Computed values

## trigonal Au3In4Sn2 (P-3m1), P-3m1 atomic arrangement with 33% mixed pairs
r²SCAN results
average DOS within approximately ±0.2 eV of the Fermi level: 0.329 states/eV per atom

## monoclinic IrPt2NiSi4 (Pm), at p = 16 GPa
GGA-PBE results
average DOS within approximately ±0.2 eV of the Fermi level: 0.238 states/eV per atom

## hcp Re, uniaxially strained by -0.8% along [1-100]
DFT-LDA results
average DOS within approximately ±0.2 eV of the Fermi level: 0.802 states/eV per atom

## hexagonal HfMoN2 (P-6m2)
DFT-LDA results
average DOS within approximately ±0.2 eV of the Fermi level: 0.444 states/eV per atom
average electron speed at the Fermi level: 4.453 10⁵ m/s

## rhombohedral CrV3O6 (R3m), using the TiV3O6 cell parameters
PBEsol+U results
remark: doubtful
average DOS within approximately ±0.2 eV of the Fermi level: 0.488 states/eV per atom

## cubic ZrCd3 (Pm-3m)
DFT-LDA results
average DOS within approximately ±0.2 eV of the Fermi level: 0.765 states/eV per atom
average electron speed at the Fermi level: 4.052 10⁵ m/s

## hexagonal Ru2IrNi (P-6m2)
vdW-DF2 results
average DOS within approximately ±0.2 eV of the Fermi level: 1.266 states/eV per atom

## Ag2InGe (Fm-3m), on the lattice of Ni2InGe
r²SCAN results
average DOS within approximately ±0.2 eV of the Fermi level: 0.454 states/eV per atom
average electron speed at the Fermi level: 7.960 10⁵ m/s